[mBEEF] BHf4N3 (space group Pm-3m): V/N = 11.8 A^3/atom
[rVV10] Mn2S6Ta (space group C2/m): V/N = 18.8 A^3/atom